DFT results

## Se (space group C2/m, no. 12)
r2SCAN+D3(BJ) results
remark: doubtful: it includes the strain energy of another functional's geometry
relative energy E$_{rel}$ (reference: P3121 structure): 173.3 meV atom⁻¹

## alpha-quartz O$_{2}$Si
rSCAN results
relative energy E$_{rel}$ (reference: P3121 structure): 0.00 meV atom⁻¹

## O$_{2}$Ti (space group P6$_{2}$22, no. 180)
PBEsol+U results
relative energy E$_{rel}$ (reference: P3121 structure): 0.00 meV atom⁻¹